When the reaction MoO2Cl2 → MoOCl2* + O* (dissociative adsorption) on clean Ir(111) (1.02 nm² cell) is calculated with r2SCAN+rVV10, the Mo-O distance at the transition state (a bond that the reaction breaks) is 2.34 Å and the lower bound on the transition state's imaginary frequency is 103 cm-1.